Simulation summary

Within transition-state theory on r2SCAN+rVV10, the etch step (*O)SiF3 + Cl(g) → *O• + SiClF3(g) (Cl• breaking the last Si-O back bond, from the Si side; once the site has reacted with 1 HF) on F-covered α-quartz SiO2(0001) at 9.7 F nm⁻² (periodic surface cell, 1.44 nm² in area) (remark: this method missed its lab check on barriers; semilocal DFT tends to lower or remove radicals' barriers; the products lie above the transition state; without the halogen atom's spin-orbit coupling) is found to have a log10 of the rate of crossing the barrier in s⁻¹ (from the gas at 1 Torr, per free site, 25 °C) of -14.6, a log10 of the rate of crossing the barrier in s⁻¹ (from the gas at 1 Torr, per free site, 250 °C) of -6.6 and a log10 of the rate of crossing the barrier in s⁻¹ (from the gas at 1 Torr, per free site, 600 °C) of -2.2.